Calculated properties

LDA gives layered hexagonal (held flat) GaN with Zn on 16.7% of the cation sites and Zr on 16.7% of the cation sites (clamped to the wurtzite phase's (0001) plane at +2% biaxial strain, one quasi-random Ga32Zn8Zr8N48 cell) (remark: not checked against measurements) an energy relative to the wurtzite film of 271.1 meV per formula unit.